r²SCAN run on B19 AuCd in Pmma finished: ΔE_f = -0.2 eV/atom; vs experimental value: AuCd (phase not stated): formation enthalpy -9.28 kcal/mol (298.15 K)